Simulation summary

DD-r²SCAN predicts that a pair made of aluminum replacing silicon and magnesium replacing silicon in 4H-SiC (space group P63mc) (lowest-energy structure taken separately for each charge) (remark: the spin is unsure; not checked against measurements) has a charge-state -1 relaxation volume, Fermi level pinned to the valence band edge of 11.3 Å3, a ΔV_rel (q = -1, EF = EC) of 10.8 Å3, a formation energy shift per percent of tensile biaxial (001) strain, q = -1, at EF = EV of -305 meV/%, a dE_f/dε for uniaxial stress ∥ [100] (ε > 0 in tension, q = -1, EF = E_VBM, min. over orientations) of -157 meV/% and a maximum strain derivative of the defect formation energy over orientations, uniaxial tension along [100], charge state -1, Fermi level at the VBM of -104 meV/%. rev-vdW-DF2//r²SCAN+rVV10 gives the reaction C2H5* + H* → C2H6(g) (recombinative desorption) at an adatom and the nearest rest atom (N-C2H5 and Al-H) on otherwise H-passivated AlN(0001) slab with the 2×2 N-adatom structure (cell cross-section 1.00 nm² parallel to the surface) (remark: r2SCAN+rVV10 missed its lab check on barriers; a lower path may exist) an activation barrier of 3.75 eV and a reverse barrier from the adsorbed products of 2.29 eV. PBEsol ΔSCF on r²SCAN+rVV10 geometries gives a Br atom (bonded to H, and to Hf of the surface) of intact adsorbed HBr on fluorinated monoclinic HfO2(001) with 7.6 × 10¹⁴ bridging F atoms/cm² (at a coverage of 0.95/nm²) (remark: its lab check passed, but had no case like this; one of several forms of this termination; the surface is metastable, as it has a lower form; at best metastable, as a reacted form is lower) a binding energy Eb of the bromine 3d5/2 level with respect to the vacuum level of the surface without adsorbates (calibrated to one measured line) of 76.88 eV. transition-state theory on PBEsol gives a single Co adatom on Mo(110) with Mn in a quarter of its top layer (remark: not checked against measurements; the added element's arrangement is assumed; the prefactor is assumed, and may be tenfold off) a rate per path of the adatom exchange mechanism with a surface-layer atom at 25 °C of 0.00042 s⁻¹, a rate per path of the adatom exchange mechanism with a surface-layer atom at 100 °C of 0.62 s⁻¹, a rate per path of the adatom exchange mechanism with a surface-layer atom at 250 °C of 2600 s⁻¹ and a rate per path of the adatom exchange mechanism with a surface-layer atom at 400 °C of 260000 s⁻¹. DFT (r2SCAN) gives an interstitial sulfur atom in TaSi2 (space group P6222) (a further low-energy defect structure, host Si shifted out of lattice positions, 4 Si and 3 Ta around the S atom, which lies 0.83 Å from the closest ideal Si site) a smallest ħω of the three localized S modes in a rigid host lattice of 35 meV, a second-lowest of the three local vibrational mode energies of S (host atoms fixed) of 43 meV and a ħω_max of the three S modes (fixed host) of 54 meV. HSE06 on r²SCAN geometries predicts that an O atom (bonded to 2 Ga and 1 Zn; 2.51 Å from the defect) at an O vacancy holding one H (charge -1; as H on metal; the missing O was bonded to 1 Ga and 3 Zn; nearest metals Ga at 1.6 Å, Zn at 1.8 Å, Zn at 2.1 Å, Zn at 2.7 Å and Ga at 3.2 Å) in a-Ga-Zn-O (cation ratio Ga:Zn = 1:5) (remark: such values missed their lab check; a learned potential made the glass; metals trap two of the electrons, and in HSE06 such forms are almost never as stable as charge +1) has a ¹⁷O quadrupole coupling constant (C_Q) of 5.22 MHz. LAK on r²SCAN+rVV10 geometries predicts that C-doped 2H-MoTe2 (P63/mmc) with 2.08% of Te sites substituted (5.4×10²⁰ cm⁻³) (bulk layered material, ordered neutral dopants, lattice constants fixed at pristine r2SCAN+rVV10 values, SOC neglected) (remark: not checked against measurements) has a computed undoped band-gap energy Eg0 of 0.941 eV. LC-ωPBE-D3(BJ)/SMD//B3LYP-D4 with no outer waters gives the aqueous conversion of [Cu(C5H7O2)2]⁻ (distorted trigonal planar, singlet, ligand bound by 1 C and 2 carbonyl O) to [Cu(C5H7O2)2(H2O)]⁻ (seesaw, singlet, ligand bound by 3 carbonyl O) (balanced by liquid water; ligand, in any protonation state: acetylacetonate) (remark: not checked against measurements) a standard-state Gibbs free energy change (25 °C) of 42.8 kJ mol⁻¹.